gas-phase reaction BCl2(OMe) → BHCl2 + HCHO; transition-state theory on CCSD(T)//PBE0-D3(BJ) (remark: not checked against measurements); log10 of the first-order rate coefficient at the high-pressure limit, in s⁻¹, at 200 °C: -18.4; log10 of the first-order rate coefficient at the high-pressure limit, in s⁻¹, at 300 °C: -12.8; log10 of the first-order rate coefficient at the high-pressure limit, in s⁻¹, at 400 °C: -8.9
amorphous Al$_{2}$O$_{3}$/amorphous In$_{3}$GaZn$_{2}$O$_{8}$ heterostructure, Zn atom (bonded to 4 O at 1.92 to 2.02 Å; 2.5 Å from the defect's centre; 0.4 Å into the amorphous In3GaZn2O8 from the interface) at an O vacancy with added NH (charge +3; spin moment 1 μB; 1.0 Å into the amorphous In3GaZn2O8 from the interface) in a stack; HSE06 (remark: one small model of the interface; includes a wider rearrangement of the stack; atoms move off their sites); Zn IAO charge (ground state): 1.56 e
loss of one H atom from adsorbed CHCHCHCC to the Mo(111) surface, leaving CCHCHCC* and H*; r2SCAN+rVV10//rev-vdW-DF2 (remark: the same calculation in rev-vdW-DF2 missed its lab check); energy barrier for the surface reaction from the adsorbed initial state: 0.73 eV
ZrIrSi (Pnma, no. 62), structure optimized with r2SCAN, axes chosen so that c > a > b; PBEsol; ballistic conductance per unit area across the (111) plane: 0.414 ×10¹⁵ S/m²